First-principles data

| Formula | Space group | System | Theory | Result |
|---|---|---|---|---|
| rhombohedral PbMg2O4 | R3m | - | DFT-r2SCAN | density 6.32 g/cm³; energy above competing phases 31 meV/atom; cohesive energy 4.61 eV/atom |
| CuBiSb2 | P-3 | - | r2SCAN+rVV10 | density 7.87 g/cm³; energy above competing phases 34 meV/atom; cohesive energy 3.04 eV/atom; states at Fermi level 0.15 per eV per atom |
| monoclinic Hf2SnO5 | P21/c | - | r2SCAN+rVV10 | density 8.53 g/cm³; energy above competing phases 36 meV/atom; cohesive energy 7.11 eV/atom |
| ScWGe2 | Immm | - | DFT-r2SCAN | density 8.98 g/cm³; energy above competing phases 54 meV/atom; cohesive energy 5.33 eV/atom; states at Fermi level 0.40 per eV per atom |
| orthorhombic GaTiSbO6 | Pbcn | - | r2SCAN+rVV10 | density 5.93 g/cm³; energy above competing phases 20 meV/atom; cohesive energy 5.45 eV/atom |
| monoclinic Pd2Al3O7 | C2/m | - | DFT-r2SCAN | density 5.48 g/cm³; energy above competing phases 326 meV/atom; cohesive energy 5.18 eV/atom; states at Fermi level 0.34 per eV per atom |
| cubic PdAuIn2 | Fm-3m | - | r2SCAN+rVV10 | density 12.06 g/cm³; energy above competing phases 91 meV/atom; cohesive energy 3.72 eV/atom; states at Fermi level 0.22 per eV per atom |
| triclinic Bi2PdHfSe6 | P-1 | - | r2SCAN+rVV10 | density 7.30 g/cm³; energy above competing phases 56 meV/atom; cohesive energy 3.95 eV/atom; states at Fermi level 0.12 per eV per atom |
| monoclinic Hf2PNS | P21/m | - | r2SCAN+rVV10 | density 8.18 g/cm³; energy above competing phases 136 meV/atom; cohesive energy 6.58 eV/atom; states at Fermi level 0.12 per eV per atom |
| monoclinic Ga2GeSb | Cm | - | r2SCAN+rVV10 | density 5.53 g/cm³; energy above competing phases 43 meV/atom; cohesive energy 3.29 eV/atom; states at Fermi level 0.19 per eV per atom |
| monoclinic Ta2WO5I6 | C2 | spin polarisation off | r2SCAN+D4 | density 6.12 g/cm³ |
| monoclinic Sn2VO3(BO3) | P21/c | - | r2SCAN+rVV10 | density 4.64 g/cm³; energy above competing phases 122 meV/atom; cohesive energy 5.63 eV/atom |
| AgCuInGaS4 | I-4 | - | DFT-r2SCAN | density 4.71 g/cm³; energy above competing phases 7 meV/atom; cohesive energy 3.61 eV/atom |
| tetragonal TiVN2 | I41/amd | - | DFT-r2SCAN | density 5.67 g/cm³; energy above competing phases 27 meV/atom; cohesive energy 6.36 eV/atom; states at Fermi level 0.18 per eV per atom |
| orthorhombic ordered MnSn0.5Si0.5O3 | Pna21 | - | r2SCAN+U+rVV10 | density 4.93 g/cm³; energy above competing phases 74 meV/atom |
| trigonal YCoTiI7 | P-3 | - | r2SCAN+U+rVV10 | density 4.98 g/cm³; energy above competing phases 37 meV/atom |